Calculated properties

brown phase BaNd2CuO5 | r2SCANh (remark: 4f moments left out) | magnetization M 0.11 Bohr magnetons per atom